free-standing (100) slab of polar orthorhombic (Pca21) Hf0.5Zr0.5O2 with 6 cation layers, spontaneous polarization along c, Hf/Zr/Hf/Zr plane sequence, top and bottom surfaces each with 2 NH3 added per 26 Å²; PBEsol on r2SCAN+rVV10 geometries (remark: not checked against measurements; sensitive to the arrangement of H); E_vac at the face with positive polarisation charge referenced to E_vac at the face with negative polarisation charge -0.29 eV
the aqueous cleavage of the In-O bond of In(OH)2(H2O)-OIn(OH)2(H2O) (a cluster model of In2O3) by NH3, 3 further explicit waters, etchant at 1 mol/L, an alternative to the lowest path found, a path on which the metal first binds the new group; PBE0-D3(BJ)/SMD//B3LYP-D4 (remark: this method missed its lab check; the metal has fewer neighbors than in many solids, so may react far more easily than its film; the metal may hold too few waters; ωB97M-V's barriers on metals are below measured ones; forms with a further bridge, which can be much lower, were left out); ΔG‡(25 °C, largest rise from reactants or any earlier minimum) 42.0 kJ/mol
near-interfacial O_i defect in an a-HfO2/a-Al2O3 stack, 5.5 Å from interface 1 in a-Al2O3, coordinated by 1 Al and 1 O in the +1 charge state and by 3 Al in the -2 charge state; TASK (remark: one site in one model; a metastable level in HSE06; the glass itself may hold the carrier; the same calculation in HSE06 missed its lab check); Et − Ev (0/-1), a-HfO2 0.72 eV
TaSi2 [P6222], free-standing 0.58 nm diameter [10-10] nanowire, 15 atoms per repeat, as Ta5Si10, 300 K, current along the wire; PBEsol on rescaled r2SCAN geometries (remark: not checked against measurements; partly reconstructed from the ideal cut); ballistic conductance at -0.2 eV relative to the Fermi level 0.993 G₀; ballistic conductance at -0.1 eV relative to the Fermi level 1.06 G₀; ballistic conductance at +0.1 eV relative to the Fermi level 1.99 G₀; ballistic conductance at +0.2 eV relative to the Fermi level 2.00 G₀
aqueous peracetic acid oxidizing the Si-Si bond of the SiGe model cluster SiF3-Si(SiH3)(GeH3)2, 3 extra explicit H2O, [etchant] = 1 M, multistep oxidation pathway; PBE0-D3(BJ)/SMD//B3LYP-D4 (remark: this method missed its lab check); ΔG‡(25 °C, largest rise from reactants or any earlier minimum) 39.4 kJ/mol; log10 of the Eyring rate constant per bond (s⁻¹) at 25 °C and 1 M etchant 5.9
hydroxylated m-ZrO2(-111) at a bridging OH coverage of 4.5 nm⁻², surface O atom (bonded to 3 Zr, and to W of the adsorbate; 0.8 Å below the adsorbate-free surface's top heavy atom) beside intact adsorbed WF6, surface coverage 0.75 nm⁻²; HSE06 ΔSCF on r2SCAN+rVV10 geometries (remark: its lab check passed, but had no case like this; a bond of the surface opens); binding energy Eb of the oxygen 1s level with respect to the vacuum level of the surface without adsorbates (calibrated to one measured line) 535.64 eV; O 1s chemical shift referenced to the substrate's own O 1s line 1.00 eV
alpha-Al2O3 [R-3c], substitutional calcium on the aluminum site neighboring an oxygen-site vacancy (Ca_Al–V_O), charge +2, spin 1/2, about C1 symmetry, nucleus: Al with 6 O at 1.85 to 1.95 Å, 1.94 Å from the atom with the most spin; HSE06 (remark: the isotropic part lacks core polarization); smallest-magnitude principal component of A(²⁷Al) -14.0 MHz; intermediate-magnitude principal component of A(²⁷Al) -17.1 MHz; principal ²⁷Al hyperfine coupling of largest magnitude -17.3 MHz
Ge(100)-(2×1), with one SH and one H on each dimer, and every SH on the same side of the row, band of the S-H stretch of weakly hydrogen-bonded SH bonded to Ge (one mode per cell) at the reacting site after the step S-H* + MoO2Cl2 → S-MoO2Cl* + HCl, 1.3 nm² cell; PBEsol (remark: the product may have lower forms); ⟨d⟩ of the stretching bonds 1.366 Å
free-standing (111) slab of polar orthorhombic (Pca21) ZrO2 with 6 cation layers, polar axis c, with 1 × (OH⁻ added on the positive face and H⁺ added on the negative face), doped with 1 Ti for Zr per 46 Å² cell, dopants in the middle layers; PBEsol on r2SCAN+rVV10 geometries (remark: not checked against measurements); dissolution energy of rutile TiO2 with displaced host cations forming monoclinic ZrO2 0.389 eV per Ti
Pb2ZrTiO6 [R3m], Nb on Pb's site, on the 3a site with 9 O neighbours at a mean 2.77 Å; r2SCAN; shortest Nb–O bond length, q = 0 2.10 Å; off-center distance of the Nb dopant, charge state 0 1.14 Å; shortest Nb–O bond length, q = -1 2.12 Å; off-center distance of the Nb dopant, charge state -1 1.20 Å
wurtzite GaN [P63mc], B on Ga's site next to interstitial Li, charge +1, Cs symmetry, local vibrational mode: the 2nd highest of 9; r2SCAN (remark: may lie within the host's longitudinal optical band); fraction of the mode's kinetic energy on one N atom 1.79 Å from the defect B atom 0.33; KE(defect Li)/KE(mode) 0.31; KE(defect B)/KE(mode) 0.08; fraction of the mode's kinetic energy on one N atom 1.58 Å from the defect B atom 0.07; tilt of the defect Li atom's oscillation direction away from the c-axis 66 deg
bare Cu(111) slab, Ti atom (bonded to 4 N, and to Cu of the surface) of intact adsorbed Ti(NMe2)4, surface coverage 0.67 nm⁻²; r2SCAN ΔSCF on r2SCAN+rVV10 geometries (remark: not checked against measurements; less sure for a transition metal in a compound); core-level Ti 2p3/2 binding-energy shift (relative to Ti bonded to 4 N in gaseous Ti(NMe2)4, after adding the adsorbate-free surface's work function) -0.20 eV; initial-state part of the Ti 2p3/2 shift (relative to Ti bonded to 4 N in gaseous Ti(NMe2)4, after adding the adsorbate-free surface's work function) 2.32 eV; final-state (screening) part of the Ti 2p3/2 shift (relative to Ti bonded to 4 N in gaseous Ti(NMe2)4, after adding the adsorbate-free surface's work function) -2.52 eV
CF3C(O)CC(CF3)O* → CF2C(O)CC(CF3)O* + F*, Al/Cu-terminated η2-CuAl(001), axes b < c < a; RPBE//rev-vdW-DF2; barrier height from the adsorbed reactant to the transition state 0.38 eV
reaction Ru(C6H6)(chd)* → Ru(chd)* + C6H6* on Ru(10-15) precovered with 1.2 chd per nm², 1.69 nm² cell, chd: 1,3-cyclohexadiene; optB88-vdW//rev-vdW-DF2 (remark: the same calculation in rev-vdW-DF2 missed its lab check on clean surfaces' barriers; an adsorbate's ring lies on the surface, and has nearly left its metal; DFT didn't follow the whole path); barrier height from the adsorbed reactant to the transition state 0.17 eV
bare cubic TaN(100), distorted, Si atom (in I2Si; bonded to 2 I, and to Ta of the surface) of reacted SiI4 (split into I2Si (on Ta) and 2 × I (on Ta)), coverage 0.65 per nm²; r2SCAN ΔSCF on r2SCAN+rVV10 geometries (remark: its lab check passed, but had no case like this; the thin slab distorts; the surface is metastable, as it has a lower form; the slab is probably too thin, so it may be 0.4 eV off; other products may be lower); BE(Si 2p3/2) relative to the Fermi edge with single-line experimental calibration 99.62 eV
α-cristobalite SiO2(101) with 4.9 single silanols per nm², reaction O-SiHMe2* + H2O → O-SiMe2(OH)* + H2 (co-reactant's ligand exchange; following O-H* + SiH2Me2 → O-SiHMe2* + H2; the grafted Si is bonded to one O of the surface), 1.63 nm² cell; transition-state theory on RPBE//r2SCAN+rVV10 (remark: r2SCAN+rVV10 missed its lab check on barriers); log10 k for the surface reaction of the adsorbed reactant (k in s⁻¹, 300 °C) -3.3